DFT results

Crystal; Space group; System; Theory; Remark; Computed band-gap energy [eV]; expt.
HfZrMoZn; P4mm; (110) surface, 7.1 Å film; r²SCAN+SOC; -; 0.00; -
CuHg2BSeS3; P1; -; GGA-PBEsol; -; 0.17; -
Fe6Ge2P; P-62m; -; HSE; -; 0.00; -
Nb3W4Mo4; -; (100) film, around 14 Å in thickness, indices relative to the ordered structure's axes, outermost W exchanged for Ta; r²SCAN; -; 0.00; -
TiPd; -; (010) film, about 11 Å thick (on the ordered crystal's own axes), with Pt for the outermost Pd; HISS; -; 0.00; -
InAu2Sb; R-3m, rhombohedral; -; HSE; -; 0.00; -
InAlAs2; P3m1; (11-20) surface, 16.6 Å film; HSE; -; 1.70; -
Sr2IrGe; Amm2; -; vdW-DF2; -; 0.00; -
(110) VCrMnGe surface; F-43m, cubic; t_film = 8.1 Å; r²SCAN+rVV10; doubtful; 0.00; -
Ti3Pt2NiGe3; Imm2, orthorhombic; -; TPSSh; -; 1.12; -
(001) Nb6Mo5Ge surface; Immm, orthorhombic; t_film = 13.5 Å; r²SCAN+SOC; -; 0.00; -
(101) Zn2SiO4 surface; I-42m, tetragonal; t_film = 4.0 Å; HSE; -; 4.50; bulk Zn2SiO4 (willemite, R-3): band gap 5.4 eV
AgCuAu2Sn2; Immm; (001) surface, 20.3 Å film; GGA-PBEsol; -; 0.00; -
(100) NbNiAl2 surface; I-4m2, tetragonal; t_film = 7.5 Å; MS1; -; 0.00; -
(10-10) Mg3Y3AuCu2 surface; P-62m, hexagonal; t_film = 12.8 Å; HSE; -; 0.00; -
(11-20) SnGe3Se3Te surface; R3m, rhombohedral; t_film = 10.1 Å; HISS+SOC; -; 1.24; -
MoPt5Cu4; P4/mmm, tetragonal; -; AM05; -; 0.00; -
Ba2CuAsO; P2_1/m, monoclinic; -; HSE; -; 1.27; -
(100) orthorhombic CaGeO3 perovskite surface; -; t_film = 5.3 Å; GGA-PBEsol; -; 2.47; -
(11-20) HfTeH2 surface; R3m, rhombohedral; t_film = 8.9 Å; HSE; -; 1.52; -
Ti2Ta3Si4; P2_1/c, monoclinic; -; HSE; -; 0.00; -
CsSnBiI4Br2; Cc, monoclinic; -; GGA-PBEsol; -; 2.29; -
Ag4Cu; -; (0001) film, thickness ≈ 11 Å, indexed as {111} in the underlying cubic cell, Au substituted for the outermost Ag; HISS; -; 0.00; -
(110) RuPdGa2 surface; P4/mmm, tetragonal; t_film = 6.5 Å; r²SCAN+SOC; -; 0.00; -